We ran HSE on P on Si's site next to interstitial H in beta-Si3N4 (space group P63/m) (net spin 1 μB at charge +1 and 0 μB at charge 0) (remark: it has rearranged away from the named sites; one charge is never the lowest (negative U)) and found that its (0/+) donor level above the valence band is 1.25 eV and its donor ionization energy (0/+) is 4.52 eV. When the Ru interstitial in Al7 N8 Sc1 (space group Cm, #8) (chemically ordered alloy) is calculated with G₀W₀@r2SCAN + r2SCAN relaxation energies (remark: a lower state may be missing; not converged with the cell's size; less sure for a partly filled d or f shell; the host's gap may be too narrow; not checked against measurements), the (2-/-) double acceptor level above the valence band is 4.69 eV. We ran HSE on Re on Hf's site in monoclinic HfO2 (space group P21/c) (remark: spin-orbit coupling matters here, and is left out; less sure for a partly filled d or f shell; the host's gap may be too narrow) and found that its acceptor ionization energy (-/0) is 4.65 eV, its (-/0) acceptor level below the conduction band is 1.03 eV, its (3-/-) transition level above the valence band is 5.08 eV and its (3-/-) transition level below the conduction band is 0.60 eV. We ran HSE on the W interstitial in hafnium silicate (space group I4$_{1}$/amd, #141) (remark: a lower state may be missing; spin-orbit coupling matters here, and is left out; less sure for a partly filled d or f shell; the host's gap may be too narrow; this method missed its lab check) and found that its (4-/2-) transition level above the valence band is 6.19 eV and its (4-/2-) transition level below the conduction band is 1.03 eV. We ran HISS on C on N's site in wurtzite AlN (space group P63mc) (net spin 2 μB at charge +1 and 1 μB at charge 0) (remark: this method missed its lab check) and found that its (0/+) donor level above the valence band is 1.14 eV and its donor ionization energy (0/+) is 5.48 eV. When Co on Se's site in free-standing monolayer 2H-WSe2 is calculated with r2SCAN+rVV10 (remark: such values missed their lab check), the (0/+) donor level above the valence band is 0.24 eV, the donor ionization energy (0/+) is 1.47 eV, the (+1/0) charge transition level relative to the vacuum level is -5.11 eV, the acceptor ionization energy (-/0) is 1.52 eV, the (-/0) acceptor level below the conduction band is 0.18 eV and the (0/-1) charge transition level relative to the vacuum level is -3.82 eV. When B-site Rh in hexagonal boron nitride is calculated with DD-RSH-CAM (remark: less sure for a partly filled d or f shell), the (3-/2-) triple acceptor level above the valence band is 6.39 eV and the (3-/2-) triple acceptor level below the conduction band is 0.34 eV. We ran DD-r2SCAN on Si-site Ir in α-quartz silica (space group P3$_{2}$21, #154) (energetically preferred configuration in each charge state) (remark: not checked against measurements) and found that its acceptor ionization energy (-/0) is 5.93 eV, its rate of change with pressure of E$_{T}$ − E$_{V}$ for the (0/-1) level is -143 meV/GPa and its pressure coefficient of the energy separation from the (0/-1) level up to the CBM is 272 meV/GPa. We ran DD-r2SCAN on the complex formed by a substitutional Au dopant and a substitutional In dopant in silicon (spin state with total moment 2 μB for defect charge 0 and 1 μB for defect charge -1) (remark: the spin is unsure) and found that its acceptor ionization energy (-/0) is 0.65 eV and its (-/0) acceptor level below the conduction band is 0.50 eV. When Si on In's site in free-standing monolayer InSe is calculated with r2SCAN+rVV10 + SOC (remark: depends on the cell's size; such values missed their lab check), the acceptor ionization energy (-/0) is 2.31 eV, the (-/0) acceptor level below the conduction band is -0.27 eV and the (0/-1) charge transition level relative to the vacuum level is -3.93 eV. We ran rev-vdW-DF2 on Hf-for-W substitution in a freestanding 2H-phase WS$_{2}$ monolayer (remark: such values missed their lab check) and found that its acceptor ionization energy (-/0) is 0.64 eV, its (-/0) acceptor level below the conduction band is 1.22 eV, its (0/-1) charge transition level relative to the vacuum level is -5.29 eV, its (2-/-) double acceptor level above the valence band is 1.68 eV, its (2-/-) double acceptor level below the conduction band is 0.19 eV and its (-1/-2) charge transition level relative to the vacuum level is -4.25 eV. We ran HSE on interstitial B in HfZrO4 (space group P21) (an ordered alloy) (remark: a lower state may be missing; the host's gap may be too narrow; this method missed its lab check) and found that its (-/3+) transition level above the valence band is 4.21 eV and its (-/3+) transition level below the conduction band is 1.54 eV.